{"compound": "Co3Al", "space_group": "Fm-3m", "method": "GGA-PBEsol", "density of states within about 0.2 eV of the Fermi level [states/eV per atom]": 1.174, "mean Fermi velocity [10⁵ m/s]": 2.217, "spin polarisation near the Fermi level [%]": -63.96, "largest spin moment on one atom [μB]": 1.701}
{"compound": "SrCu2In5", "space_group": "C2/m", "system": "(001) surface, 8.1 Å film", "method": "LDA", "density of states within about 0.2 eV of the Fermi level [states/eV per atom]": 0.430}
{"compound": "tetragonal CoFeCaC₂", "space_group": "I4̄m2, #119", "method": "r2SCAN+rVV10", "density of states within about 0.2 eV of the Fermi level [states/eV per atom]": 0.402}
{"compound": "Ta5Nb2", "system": "(101) film, about 10 Å thick ({710} on the underlying cubic axes)", "method": "GGA-PBEsol", "density of states within about 0.2 eV of the Fermi level [states/eV per atom]": 1.068}
{"compound": "Pt₃CoFe₂", "system": "film with its surfaces parallel to the (010) planes, thickness ≈ 11 Å, indexed as {110} in the underlying tetragonal cell", "method": "HSE06", "density of states within about 0.2 eV of the Fermi level [states/eV per atom]": 0.380, "spin polarisation near the Fermi level [%]": -39.25, "largest spin moment on one atom [μB]": 3.596}
{"compound": "BaIr4Ge6", "space_group": "I-42m", "system": "(001) surface, 4.5 Å film", "method": "HSE12", "density of states within about 0.2 eV of the Fermi level [states/eV per atom]": 0.336}
{"compound": "monoclinic Sc₃Te₄", "space_group": "C2/m, #12", "system": "(001) slab, 6.3 Å slab", "method": "HSE06", "density of states within about 0.2 eV of the Fermi level [states/eV per atom]": 0.405}
{"compound": "rhombohedral ZnAgPt₂Sc₄", "space_group": "R3̄m, #166", "system": "(112̄0) slab, 7.0 Å slab", "method": "AM05", "density of states within about 0.2 eV of the Fermi level [states/eV per atom]": 0.852}
{"compound": "tetragonal Ga₃NiRh₂", "space_group": "P4/mmm, #123", "system": "(101) slab, 11.3 Å slab", "method": "HSE06", "density of states within about 0.2 eV of the Fermi level [states/eV per atom]": 0.394}
{"compound": "tetragonal Al₂AgZr₂", "space_group": "P4/mbm, #127", "method": "r²SCAN", "density of states within about 0.2 eV of the Fermi level [states/eV per atom]": 0.408}
{"compound": "monoclinic ZnNi₈Ir₂", "space_group": "C2/m, #12", "system": "(001) slab, 10.9 Å slab", "method": "HISS", "density of states within about 0.2 eV of the Fermi level [states/eV per atom]": 0.224, "spin polarisation near the Fermi level [%]": 19.80, "largest spin moment on one atom [μB]": 1.131}
{"compound": "cubic Co₈N", "space_group": "Fm3̄m, #225", "system": "(111) slab, 12.3 Å slab", "method": "r²SCAN", "density of states within about 0.2 eV of the Fermi level [states/eV per atom]": 0.791, "spin polarisation near the Fermi level [%]": -69.11, "largest spin moment on one atom [μB]": 2.089}
{"compound": "monoclinic ordered HfTaS₁.₅Se₂.₅", "space_group": "Pm, #6", "system": "ultrathin sheet, 2-layer stack", "method": "r2SCAN+D3(BJ)", "density of states within about 0.2 eV of the Fermi level [states/eV per atom]": 0.363}
{"compound": "tetragonal Ga₂AgPtSr", "space_group": "P4/nmm, #129", "system": "(100) slab, 4.4 Å slab", "method": "HSE12s", "density of states within about 0.2 eV of the Fermi level [states/eV per atom]": 0.487}
{"compound": "PtNi2Cu3", "space_group": "P3m1", "system": "(11-20) surface, 3.9 Å film", "method": "GGA-PBEsol", "density of states within about 0.2 eV of the Fermi level [states/eV per atom]": 1.169, "spin polarisation near the Fermi level [%]": -53.48, "largest spin moment on one atom [μB]": 0.776}
{"compound": "orthorhombic NiRh₄", "space_group": "Immm, #71", "system": "(001) slab, 6.6 Å slab", "method": "WC", "density of states within about 0.2 eV of the Fermi level [states/eV per atom]": 1.991, "spin polarisation near the Fermi level [%]": -0.87, "largest spin moment on one atom [μB]": 0.492}